When polar orthorhombic (Pca21) HfO2 with Sn on 6.25% of the cation sites ((001) film with εxx = εyy = -2% in the film plane, one Hf30Sn2O64 SQS supercell, all polar units switched together via the tetragonal phase) is calculated with r2SCAN+rVV10 (remark: not checked against measurements), the ferroelectric switching barrier is 89.2 meV per formula unit, the reaction energy of polarization switching, E_final − E_initial, without dopant rearrangement is 0.5 meV per formula unit and the c-axis spontaneous polarization, half the polarization change on switching is 59.3 μC/cm².

We ran rev-vdW-DF2 on the decomposition of surface-bound SiH2I2 to surface-bound SiH2I and I on Si-terminated PtSi(011) (b < a < c) bearing an Pt precoverage of 17.7 per nm² (surface cell area 1.58 nm²) (remark: this method missed its lab check on clean surfaces' barriers; an adsorbed state may be short-lived; it may split as it lands; the saddle is mainly another motion than the bond's breaking; further bonds break past the saddle) and found that its activation barrier relative to the adsorbed reactant is 0.14 eV.

We ran DFT (PBEsol) on the band of the bend of OH bonded to Ga and In (mixed with the bend of NH bonded to C and Si; the lower in wavenumber of 2 such; one mode per cell) at the reacting site before the step O-H* + O-SiH2(NHtBu)* → (O)2SiH2* + tBuNH2 (earlier: SiH2(NHtBu)2 binds at O-H and loses NHtBu as tBuNH2) on a-InGaZnO4 surface at a coverage of 6.9 OH/nm² (cell area 1.2 nm²) (remark: not checked against measurements; one small patch, and a learned potential made the glass) and found that its out-of-plane IR intensity per cell is 52 km/mol.

We ran hybrid DFT (HSE06) on the Si–N complex (Si_Ga–N_i) in Ga1 N1 (charge +1, spin 1/2, about Cs symmetry, nucleus: N with 4 Ga at 1.92 to 1.95 Å, 2.85 Å from the atom with the most spin, mean of 2 alike) and found that its ¹⁴N isotropic hyperfine coupling constant is 4.40 MHz, its dipolar hyperfine coupling T of ¹⁴N (A∥ = A_iso + 2T) is 1.23 MHz, its e²Qq/h (¹⁴N) is -0.66 MHz, its asymmetry of the EFG tensor is 0.52, its spin density integrated over the atom's Voronoi cell is 0.021 electrons and its s-projected spin magnetization within the atom's PAW sphere is 0.002 electrons.

We ran hybrid DFT (HSE06) on the Al–Ni complex (Al_Si–Ni_i) in Si (μ_tot(q = 0) = 1 μB, μ_tot(q = -1) = 0 μB) (remark: such barriers missed their lab check, and real ones can be far lower) and found that its classical barrier for electron capture at charge state 0 (configuration-coordinate diagram) is 0.46 eV, its Marcus activation energy for electron capture by the defect in charge state 0 is 0.20 eV and its Marcus barrier height for hole trapping at the defect with charge -1 is 0.77 eV.

When a freestanding HfO2 membrane with (010) faces and 6 cation layers, derived from the polar oIII polymorph (Pca2_1) (c as the polar axis, uptake of 2 HF per surface in a 26 Å² cell) is calculated with r2SCAN+rVV10 (remark: not checked against measurements; the bare film is only metastable; sensitive to the arrangement of H), the IE shift vs. bare film (from bulk Ev, avg. of both faces) is 0.14 eV.

We ran DD-RSH-CAM on P on Si's site in Si2ON2 (space group Cmc21) (remark: this charge state isn't settled) and found that its nearest-neighbour P–N distance, charge state -3 is 1.74 Å and its P off-site displacement, q = -3 is 0.59 Å.

We ran PBEsol ΔSCF on r2SCAN+rVV10 geometries on a C atom (in CO; bonded to O, and to Ti of the surface) of the adsorbed product of the step CCTBA → CO* + C11H10Co2O5* (CCTBA dissociates at its Co-C bond) on clean (100) surface of TiN (adsorbed at an areal density of 0.86/nm²) (remark: not checked against measurements; the product may have lower forms) and found that its core-level C 1s binding-energy shift (relative to C bonded to O and Co in gaseous CCTBA, a mean over 6 such atoms, after adding the adsorbate-free surface's work function) is -4.37 eV.